1. gas-phase EI fragmentation pathway SnFBr3 + e⁻ → SnFBr2 + Br⁺ + 2e⁻: B2GP-PLYP-D3(BJ)//ωB97X-D3(BJ) (remark: not checked against measurements) thermochemical threshold at 0 K 14.64 eV
2. gas-phase EI fragmentation pathway SiHF2Cl + e⁻ → SiHF2 + Cl⁺ + 2e⁻: CCSD(T)//ωB97X-D3(BJ) (remark: not checked against measurements) thermochemical threshold at 0 K 17.92 eV